rev-vdW-DF2 gives LiPO₃ (lithium metaphosphate) (R3m, #160) a hole conductivity effective mass (directional harmonic mean) of 2.362 m_e, an elastic constant C11 of 53.95 GPa, an elastic constant C12 of 27.03 GPa, an elastic constant C13 of -11.35 GPa and an elastic constant C33 of 16.12 GPa.
LDA gives the scandium indium nitride Sc₃In₂N₅ (Immm, #71) a hole conductivity effective mass (directional harmonic mean) of 0.518 m_e.
SCAN predicts that SrMg₂Bi₂ intermetallic (P-3m1, #164) has a hole conductivity effective mass (directional harmonic mean) of 0.112 m_e.
SCAN gives the zinc indium gallium oxide Zn₂InGa₃O₈ (R-3m, #166) (remark: doubtful) a hole conductivity effective mass (directional harmonic mean) of 2.710 m_e.
GGA-PBE predicts that Hf₂S₃Se (P3m1, #156) ((0001) in-plane biaxial strain of +1.5%) has a hole conductivity effective mass (directional harmonic mean) of 0.313 m_e.
GGA-PBE gives the lanthanum yttrium scandium oxide LaY₂ScO₆ (Cm, #8) (remark: doubtful) a hole conductivity effective mass (directional harmonic mean) of 1.892 m_e.
GGA-PBEsol gives rutile tin(IV) oxide (P4₂/mnm, #136) a hole conductivity effective mass (directional harmonic mean) of 1.432 m_e.
MS2 gives YScInN3 (C2/m) (remark: doubtful) a hole conductivity effective mass (directional harmonic mean) of 0.512 m_e.
LDA predicts that SnGe₃Se₄ (Pm, #6) ((001) in-plane biaxial strain of -1.5%) (remark: doubtful: the gap is so narrow that the bands may be inverted) has a hole conductivity effective mass (directional harmonic mean) of 0.332 m_e.
LDA predicts that AlBN₂ (P-6m2, #187) (P = 2 GPa) has a hole conductivity effective mass (directional harmonic mean) of 1.720 m_e.
LDA predicts that the scandium indium aluminum nitride ScInAlN₃ (P3m1, #156) has a hole conductivity effective mass (directional harmonic mean) of 0.680 m_e.
optB86b-vdW predicts that NaO (disodium peroxide) (Immm, #71) has a hole conductivity effective mass (directional harmonic mean) of 2.927 m_e.
GGA-PBEsol gives alpha-Zn3P2 (P42/nmc) (remark: doubtful: the gap is so narrow that the bands may be inverted) a hole conductivity effective mass (directional harmonic mean) of 0.202 m_e.
GGA-PBEsol predicts that Ge2Si (Imm2) (at 4 GPa) has a hole conductivity effective mass (directional harmonic mean) of 0.135 m_e.
vdW-DF predicts that the magnesium cadmium fluoride Mg₃CdF₈ (Cmmm, #65) (remark: doubtful) has a hole conductivity effective mass (directional harmonic mean) of 1.661 m_e.
GGA-PBEsol predicts that GeO₂ (germanium(IV) oxide) (C222₁, #20) ((001) in-plane biaxial strain of +1%) (remark: doubtful) has a hole conductivity effective mass (directional harmonic mean) of 4.059 m_e.
LAK gives SnHf₂SiO₈ (I-4m2, #119) ((001) in-plane biaxial strain of -1.5%) (remark: doubtful) a hole conductivity effective mass (directional harmonic mean) of 1.491 m_e.
GGA-PBE gives AlTaO₄ (aluminum orthotantalate) (Cmmm, #65) a hole conductivity effective mass (directional harmonic mean) of 1.685 m_e.
GGA-PBEsol predicts that the barium strontium zirconium oxide BaSrZr₂O₆ (Imm2, #44) (under biaxial strain of -3% in the (010) plane, other dimensions fixed) (remark: doubtful) has a hole conductivity effective mass (directional harmonic mean) of 2.400 m_e and a strain energy per atom of 35.52 meV per atom.
PW91 gives the cadmium zinc sulfide CdZnS₂ (P3m1, #156) a hole conductivity effective mass (directional harmonic mean) of 0.400 m_e.
GGA-PBE gives the magnesium zinc oxide MgZn₇O₈ (Pm, #6) (uniaxial strain ε = -0.8% along [010]) a hole conductivity effective mass (directional harmonic mean) of 0.546 m_e, a strain energy per atom of 0.274 meV per atom and an applied uniaxial stress (σ > 0 for tension) of -0.964 GPa.
GGA-PBE predicts that the potassium copper arsenide K₂CuAs (Cmcm, #63) (P = 3 GPa) has a hole conductivity effective mass (directional harmonic mean) of 2.199 m_e.
r²SCAN gives defect chalcopyrite cadmium selenogallate ((110) in-plane biaxial strain of -0.75%) a hole conductivity effective mass (directional harmonic mean) of 0.376 m_e, a strain energy per atom of 0.851 meV per atom and a mean in-plane stress σ∥ (positive = tensile) of -0.579 GPa.
vdW-DF-C09 gives InSb₃Se₆ (R3m, #160) (remark: doubtful: the gap is so narrow that the bands may be inverted) a hole conductivity effective mass (directional harmonic mean) of 0.167 m_e.